DFT results

| Formula | Symmetry | System | Method | Remark | Result | lab value |
|---|---|---|---|---|---|---|
| BaO | F-43m | - | HSE06 | - | calculated bandgap energy 3.49 eV | BaO (Fm-3m): band gap = 3.8 eV |
| NaCdP | P4/nmm | - | AK13 | - | direction-averaged optical dielectric constant 6.321; mean long-wavelength refractive index 2.514; ne − no -0.526 | - |
| Mg3ZnO4 | P3m1 | - | r2SCAN | - | formation energy -2.59 eV atom⁻¹ | - |
| BaTaN3 | Cmcm | - | BEEF-vdW | doubtful | conduction-band effective mass 0.57 m₀ | - |
| Na2AcLuSe4 | P2/m | - | MN15 | doubtful: the cell isn't fully relaxed | volume per atom 27.3 Å^3/atom | - |
| In2PSb | P3m1 | - | MACE-MPA-0 (machine-learned potential) | - | shear modulus (VRH average) 19.38 GPa; Young's modulus (Voigt–Reuss–Hill average) 51.35 GPa; c11 74.57 GPa; c12 39.89 GPa; c13 30.29 GPa; c33 90.16 GPa | - |
| YAuS2 | C2/m | - | PBEsol | - | highest Γ-point phonon frequency of the simulation cell 406.1 1/cm | - |
| Rh3NiGa2 | P-3m1 | +1.5% shear strain between [0001] and [11-20] | rMS-RPBEl | - | magnetic moment 0.29 μB per atom | - |
| Y2CSe | P63/mmc | - | LDA (VWN) | - | DOS near EF (about ±0.2 eV) 0.059 states/eV per atom | - |
| Mo2AlC | R-3m | on the lattice of Ti2AlC | PBEsol | without LO-TO splitting | highest phonon wavenumber at q = 0 (without LO–TO splitting) 622 1/cm | - |
| Ge2STeSe2 | Cm | - | BEEF-vdW | doubtful: it relaxed to a cell whose proportions differ from the given one's by over 8% | conduction-band effective mass 0.77 m₀ | - |
| Ba2ZrHfO6 | Fm-3m | - | evGW0@r2SCAN | - | calculated bandgap energy 5.20 eV | - |